Formula  Symmetry  System  Theory  Result
tetragonal Y5AgSi2  #140  -  r2SCAN  plasma frequency 1.92 eV; rms Fermi velocity 2.42 ×10⁵ m/s; resistivity times mean free path 35.3 ×10⁻¹⁶ Ω m²; lowest plasma frequency 1.78 eV; highest plasma frequency 1.98 eV; resistivity times mean free path along best axis 34.7 ×10⁻¹⁶ Ω m²
cubic Ti6Ru7Al16  #225  99Ru Mössbauer effect  r2SCAN  mean isomer shift against Ru metal -0.13 mm/s
rhombohedral Sc4Pt3Sn  #166  -  r2SCAN  reflectance (450 nm) 39 %; reflectance (550 nm) 38 %; reflectance (633 nm) 49 %; reflectance (650 nm) 52 %
CH4LaNaO7P2  P21/c  -  HSE06  calculated least direct gap 7.05 eV; calculated band gap with spin-orbit coupling 7.02 eV